crystal & case & theory & result \\
\hline
product complex of the gas-phase abstraction WH2Cp2 + O → WHCp2 + OH & on the triplet surface & ωB97X-D3(BJ) & W-H distance (bond that the reaction breaks) 2.54 Å; W-H Mayer bond order (bond that the reaction breaks) 0.04; O-H distance (bond that the reaction forms) 0.96 Å; O-H Mayer bond order (bond that the reaction forms) 0.94 \\
reactant complex of the gas-phase protolysis WH2Cp2 + HBr → WHCp2Br + H2 & spin multiplicity 1 & ωB97X-D3(BJ) & W-H distance (bond that the reaction breaks) 1.71 Å; W-H Mayer bond order (bond that the reaction breaks) 0.84; H-Br distance (bond that the reaction breaks) 1.47 Å; H-Br Mayer bond order (bond that the reaction breaks) 0.83; W-Br distance (bond that the reaction forms) 4.04 Å; W-Br Mayer bond order (bond that the reaction forms) 0.06 \\
the transition state of the gas-phase protolysis WH2Cp2 + (CH3)2NNH2 → WH(CH3N(CH3)NH)Cp2 + H2 & singlet path & ωB97X-D3(BJ) & W-H distance (breaking bond) 2.36 Å; W-H Mayer bond order (breaking bond) 0.78; H-N distance (breaking bond) 1.06 Å; H-N Mayer bond order (breaking bond) 0.78; W-N distance (forming bond) 2.23 Å; W-N Mayer bond order (forming bond) 0.40 \\
WH$_3$(O)F + H$_2$ → WH$_4$(O) + HF (gas-phase protonolysis) & - & ωB97X-D3(BJ) & W-H distance (new bond in the first product) 1.78 Å; W-H Mayer bond order (new bond in the first product) 0.95; Hirshfeld charge on the W in the first product 0.59 e; H-F distance (new bond in the second product) 0.93 Å; H-F Mayer bond order (new bond in the second product) 0.97 \\